Calculated properties

PBEsol ΔSCF on r2SCAN geometries run on wurtzite AlN, Ga-Ti pair (Ga_Al–Ti_Al), charge +1, atom: Ti with 4 N at 1.92 Å, part of the defect (remark: such values missed their lab check, which had only other elements) finished: Ti 2p binding energy minus that of titanium substituting for aluminum in charge state +1 = -0.05 eV
r2SCAN ΔSCF run on amorphous SiO2 capacitor with TiN(001) electrodes and 1.7 excess O atoms per nm², Ti atom (bonded to 5 N at 2.05 to 2.19 Å and 1 O at 2.17 Å; bonded to the added O; 4.2 Å into the electrode from the electrode's outer plane) at O on N's site (4.2 Å into the electrode from the electrode's outer plane) in a stack (remark: atoms' shifts narrowly missed their lab check; one small model of the interface) finished: ΔEB(Ti 2p) relative to the same atom in the defect-free system = 0.03 eV
HSE06 ΔSCF on r2SCAN geometries run on monoclinic HfO2, S-Ti pair (S_O–Ti_Hf), charge +2, on the O site with 3 Hf at 2.04 to 2.14 Å, atom: Ti with 6 O at 1.94 to 2.19 Å and 1 S at 2.33 Å, part of the defect (remark: such values missed their lab check, which had only other elements) finished: Ti 2p binding energy minus that of titanium substituting for hafnium in charge state 0 = -0.22 eV
r2SCAN ΔSCF run on TiN(001)/a-HfO2/TiN(001) stack, Ti atom (bonded to 6 N at 2.08 to 2.37 Å; bonded to the added N; in the electrode's outer plane) at N on O's site (2.4 Å into the amorphous HfO2 from the electrode's outer plane) in a stack (remark: atoms' shifts narrowly missed their lab check; one small model of the interface; the stack has a lower, rebuilt form; includes a wider rearrangement of the stack) finished: ΔEB(Ti 2p) relative to the same atom in the defect-free system = -0.12 eV
HSE06 ΔSCF on r2SCAN geometries run on antiferrodistortive TiSrO3, Tc atom occupying a Ti lattice site, charge +3, atom: Ti with 6 O at 1.93 to 2.00 Å, 5.5 Å from the defect (remark: such values missed their lab check, which had only other elements) finished: Ti 2p XPS chemical shift relative to the defect-free host = 0.10 eV
LAK ΔSCF on r2SCAN geometries run on amorphous HfO2 between Ti3AlC(001) electrodes, Ti atom (bonded to 2 C at 2.08 to 2.09 Å, 1 O at 2.08 Å and 2 Al at 2.86 to 2.91 Å; bonded to the added O; 2.1 Å into the electrode from the electrode's other outer plane) at interstitial O (4.0 Å into the electrode from the electrode's outer plane) in a stack (remark: atoms' shifts narrowly missed their lab check; one small model of the interface; the stack's own moments are left out) finished: ΔEB(Ti 2p) relative to the same atom in the defect-free system = 0.21 eV
PBEsol ΔSCF on r2SCAN geometries run on 4H-SiC, Ge-Ti pair (Ge_Si–Ti_Si), 4H polytype, charge 0, on the Si site with 4 C at 1.89 to 1.90 Å and the Si site with 4 C at 1.88 to 1.89 Å, atom: Ti with 4 C at 2.00 to 2.01 Å, part of the defect (remark: such values missed their lab check, which had only other elements) finished: Ti 2p binding energy minus that of titanium substituting for silicon in charge state 0 = -0.04 eV
LAK ΔSCF on r2SCAN geometries run on amorphous Al2O3 between TiN(001) electrodes with 5.2 more O per nm², Ti atom (bonded to 5 N at 2.05 to 2.16 Å; 2.2 Å from the defect's centre; 4.3 Å into the electrode from the electrode's other outer plane) at an N vacancy (4.3 Å into the electrode from the electrode's outer plane) in a stack (remark: atoms' shifts narrowly missed their lab check; one small model of the interface; the stack has a lower, rebuilt form) finished: ΔEB(Ti 2p) relative to the same atom in the defect-free system = -0.30 eV